Computed values

| compound | space group | system | functional | result |
|---|---|---|---|---|
| CuAu2TaTe4 | P3_1, No. 144 | - | derived from AMSET without the carriers' screening of phonons (r2SCAN's bands fitted to HSE06's, with spin-orbit coupling), and from the phonons' Boltzmann equation (r2SCAN) | maximum n-type thermoelectric figure of merit at 600 K (κL scaled from 300 K) 0.4 |
| Ba2AgScO4 | P4/mmm, No. 123 | - | an optimally tuned hybrid (PBE-based, with a spin-orbit correction) | calculated Eg^dir − Eg (optimally tuned hybrid) 0.19 eV |
| bismuth pyrotitanate | I-42d, No. 122 | - | HSE06, on the structure from r2SCAN+rVV10, of the electrons alone, at long wavelengths | Δn (HSE06) 0.041; index of refraction calculated with HSE06 2.488 |
| IrBe2Al | Fm-3m | - | DFT (r2SCAN) | cell volume per atom 11 Å³/atom |
| NaVW2S6 | P6_3/mcm, No. 193 | temperature: 300 | Boltzmann equation in PET-MAD, on a structure that the potential relaxed and DFT didn't | κC/(κP + κC) at 300 K (phonon BTE, ML potential) 1.07 %; four-phonon scattering rate normalized to the total rate for heat-carrying phonons at 300 K (BTE with MLP force constants) 5.2 %; Λ50 at 300 K (phonon BTE, MLIP) 50.6 nm; a-axis lattice thermal conductivity at 300 K (BTE, machine-learned potential) 12.63 W m-1 K-1; MLIP-based phonon thermal conductivity in the b direction at 300 K from Boltzmann transport theory 12.63 W m-1 K-1; c-axis lattice thermal conductivity at 300 K from the Boltzmann transport equation with a machine-learned potential 0.63 W m-1 K-1 |
| Rh13Ag3In14 | P-3m1, No. 164 | gap: HSE06, wavelength: 193, period: 100, width: 30, height: 150 | r2SCAN, with independent particles | n (film, λ = 193 nm) 2.29; imaginary part of the film's refractive index at 193 nm 1.91 |
| Na2Li2SrBi2 | R-3m, No. 166 | - | G0W0 with spin-orbit coupling | calculated E_gap 0.8 eV |
| Ac8Sn4O3 | Pmm2 | - | r2SCAN+rVV10 | formation enthalpy -1.8 eV per atom |